Compound	Symmetry	System	Functional	Result
Ti$_5$Ni$_3$	Im$\bar{3}$m	-	WC	calculated E$_{gap}$ 0.00 eV
high-pressure clinoenstatite (MgSiO3)	C2/c	C substituting for O (4-fold site), 8.33% C	r2SCAN+D3(BJ)	net spin magnetization integrated over the cell 2 μ_B; maximum local spin moment 0.822 μ_B
SrCuSeF	P4/nmm	(100) surface, 6.0 Å film	PBEsol	EA 2.37 eV
BaPt4In6	P-6m2	neutral In-on-Pt antisite (8-fold site), 33-atom cell	HSE06	D(E) averaged from about 0.4 eV below to about 0.4 eV above E$_F$ 0.297 states/eV per atom